Compound; Symmetry; System; Theory; Result
TaSe2; -; sheet; r2SCAN; work function 5.52 eV
CuAu-ordered AlGaN2; P-4m2; +1% biaxial strain in the (001) plane; PET-MAD-S 1.6+D3(BJ) (machine-learned potential); lowest optical phonon at the zone centre (negative if imaginary) 266.8 cm⁻¹